{"compound": "gaseous Ge(OH)4", "system": "name: tetrahydroxygermane", "method": "binary-encounter-Bethe (BEB) theory on G0W0 levels//ωB97X-D3(BJ)", "remark": "not checked against measurements", "Maxwellian-averaged ionization rate coefficient at an electron temperature of 2 eV [m³/s]": 9.3e-17, "Maxwellian-averaged ionization rate coefficient at an electron temperature of 3 eV [m³/s]": 1.1e-15, "Maxwellian-averaged ionization rate coefficient at an electron temperature of 5 eV [m³/s]": 9.3e-15, "Maxwellian-averaged ionization rate coefficient at an electron temperature of 10 eV [m³/s]": 5.9e-14}
{"compound": "amorphous In-Zn-O with In:Zn = 5:1", "system": "In atom (bonded to 5 O at 2.06 to 2.30 Å) (the lower in coupling of 2 such), quenched sample no. 5, free of defects", "method": "HSE06 on r2SCAN geometries", "remark": "such values missed their lab check, which had only other elements; a learned potential made the glass", "¹¹⁵In NQCC (C_Q) [MHz]": -243}
{"compound": "Mg transport along the coincidence interface of Cu(111) with TaN(0001) of WC type, Ta-terminated", "system": "4:3 lattice match, 30° rotation, strains of -0.6% and -0.6% in TaN", "method": "RPBE", "remark": "the same calculation in r2SCAN missed its lab check; an idealized interface", "E_seg relative to the most stable bulk Cu site (negative = bound) [eV]": -0.09}
{"compound": "interstitial lithium near the interface between amorphous HfO₂ and the underlying amorphous InGaZn₄O₇", "system": "1.6 Å into the amorphous InGaZn4O7 from interface 2, bonded to 4 O + 1 Zn at charge +1, Fermi level at the VBM of amorphous InGaZn4O7, against bcc Li", "method": "DFT (r2SCAN)", "remark": "one site in one model; includes a wider rearrangement of the stack; not checked against measurements", "E_form(q = +1) [eV]": -3.28}
{"compound": "amorphous mixed oxide of indium, gallium and zinc in the atomic proportions 1:3:6", "system": "O atom (bonded to 2 Ga and 1 Zn; 2.87 Å from the defect) (the lower in coupling of 2 such) at an O vacancy holding one H (charge +1; as H on metal; the missing O was bonded to 1 Ga and 3 Zn; nearest metals Ga at 1.8 Å, Zn at 2.0 Å, Zn at 2.3 Å, Zn at 2.8 Å and Ga at 3.4 Å)", "method": "LAK on r2SCAN geometries", "remark": "such values missed their lab check; a learned potential made the glass", "¹⁷O C_Q [MHz]": 4.50}
{"compound": "interstitial O₂ in a-InGaZnO₄", "method": "DD-PBE0", "remark": "a learned potential made the glass; not checked against measurements; it may sooner change its charge at most sites; a lower hop is often missed; one hop doesn't show how mobile it is; the sites that gave a value needn't be typical", "spread (1σ) over sites adjacent to voids in the lowest barrier for an elementary O₂ diffusion step at charge 0 [eV]": 0.80}
{"compound": "amorphous-phase In₂O₃", "system": "In atom (bonded to 6 O; 3.08 Å from the defect) at an O vacancy with one H 2.8 Å away (charge -1; as H on metal; the missing O was bonded to 4 In; the metals nearest to the vacant site are In at 1.8 Å, In at 2.1 Å, In at 2.1 Å, In at 2.6 Å and In at 3.7 Å)", "method": "LAK on r2SCAN geometries", "remark": "such values missed their lab check, which had only other elements; a learned potential made the glass; it may ionize in a larger cell; metals trap two of the electrons, and in HSE06 such forms are almost never as stable as charge +1; the sign means little, as η is near 1", "¹¹⁵In NQCC (C_Q) [MHz]": 168}
{"compound": "CZr", "space_group": "Fm3̄m, no. 225", "system": "Zn diffusing by the vacancy mechanism, substitutional on the Zr site, paired with V_Zr", "method": "PBEsol on r2SCAN geometries", "remark": "not checked against measurements", "solute–vacancy binding energy (positive = attractive) [eV]": 3.67}
{"compound": "gaseous Ir(C5Me5)", "system": "name: (pentamethylcyclopentadienyl)iridium", "method": "G0W0@ωB97X-D3(BJ)//ωB97X-D3(BJ)", "remark": "not checked against measurements; a ground state's spin is unsure", "IE of occupied level 1, numbered from the top with degenerate levels merged [eV]": 5.8, "IE of occupied level 2, numbered from the top with degenerate levels merged [eV]": 6.0, "IE of occupied level 3, numbered from the top with degenerate levels merged [eV]": 6.9, "IE of occupied level 4, numbered from the top with degenerate levels merged [eV]": 7.2, "IE of occupied level 5, numbered from the top with degenerate levels merged [eV]": 7.5, "IE of occupied level 6, numbered from the top with degenerate levels merged [eV]": 7.9}
{"compound": "an extra He atom in amorphous WN", "system": "in one cell, at the most stable site, with nearby atoms N 2.18, N 2.20, N 2.40, W 2.68, W 2.81, W 2.93, W 3.00, W 3.01, W 3.07, W 3.10, W 3.28, W 3.40 Å away", "method": "DFT (r2SCAN)", "remark": "a learned potential made the glass", "vibrational frequency ν_min of He (lowest of 3 modes, fixed host) [cm-1]": 206, "frequency of the second-lowest of the three helium vibrational modes with the host held fixed [cm-1]": 400, "ν_max of the three He modes (host fixed) [cm-1]": 661}
{"compound": "the reaction MoH2Cp2* → MoH2(cyclo[CCHCHCHCH])(Cp)* + H* on Mo(321) precovered with 10.8 NH per nm²", "system": "1.67 nm² cell", "method": "optB88-vdW//rev-vdW-DF2", "remark": "the same calculation in rev-vdW-DF2 missed its lab check on clean surfaces' barriers", "E_a,app (from the gas-phase reactant) [eV]": 0.71}
{"compound": "CHf", "space_group": "Fm3̄m, no. 225", "system": "In on the C site", "method": "optB86b-vdW on r2SCAN geometries", "remark": "not checked against measurements", "heat of solution of indium (references: bulk In, diamond-phase carbon) [eV]": 6.53}
{"compound": "TaN", "space_group": "P-62m", "system": "I trapped at a vacancy of N, I next to 5 Ta and 6 N", "method": "PBEsol on rescaled r2SCAN geometries", "remark": "not checked against measurements; the small cell strains the interstitial, raising its energy; the small cell strains the trapped impurity, raising its energy", "ZPE-uncorrected E_bind(I_i–vacancy) with attraction taken as positive [eV]": 3.30, "trapping energy of interstitial iodine at the vacancy (positive if trapping is favourable, including r2SCAN zero-point energy) [eV]": 3.30}
{"compound": "amorphous Y2Si2O7", "system": "one Kr atom", "method": "transition-state theory on r2SCAN on r2SCAN+rVV10 geometries", "remark": "not checked against measurements; a learned potential made the glass; uncertain by an order of magnitude or more; a real film may be far more permeable; in some cells a lower path may be missing, or counted from a lower form of the glass", "log10 of the permeation coefficient in mol/(m·s·Pa) (low-pressure limit, 25 °C, median of 5 cells)": -97.4, "log10 of the permeation coefficient in mol/(m·s·Pa) (low-pressure limit, 200 °C, median of 5 cells)": -66.7, "log10 of the permeation coefficient in mol/(m·s·Pa) (low-pressure limit, 400 °C, median of 5 cells)": -51.2, "log10 of the permeation coefficient in mol/(m·s·Pa) (low-pressure limit, 900 °C, median of 5 cells)": -35.5}
{"compound": "wurtzite AlN", "system": "defect pair of Ge on the Al site and Si on the Al site, charge +1, spin 1/2, about Cs symmetry, nucleus: Al with 4 N at 1.88 to 1.90 Å, 3.13 Å from the atom with the most spin, mean of 2 alike", "method": "DD-PBE0 on HSE06 geometries", "remark": "this charge is never the stable one", "²⁷Al C_Q [MHz]": -2.93, "spin density integrated over the atom's Voronoi cell [electrons]": 0.004}
{"compound": "ordered Hf₀.₅Zr₀.₅O₂", "space_group": "Pc, no. 7", "system": "defect pair of La on the Zr site and an O monovacancy, polar orthorhombic phase, Hf and Zr in alternate (001) planes, charge -3, on the O site with 2 Zr at 2.04 to 2.16 Å and 1 Hf at 2.13 Å, atom: O with 2 Hf at 2.09 to 2.21 Å, 1 Zr at 2.16 Å and 1 La at 2.53 Å, 2.5 Å from the defect", "method": "r2SCAN ΔSCF", "remark": "such values missed their lab check", "ΔE_B(O 1s) relative to the same site in the perfect lattice [eV]": -0.75, "O 1s core-level binding energy shift relative to the average over O sites in the perfect crystal [eV]": -0.53, "initial-state contribution to the O 1s core-level shift relative to the same site in the perfect crystal [eV]": -0.72, "final-state contribution to the O 1s core-level shift relative to the same site in the perfect crystal [eV]": -0.03}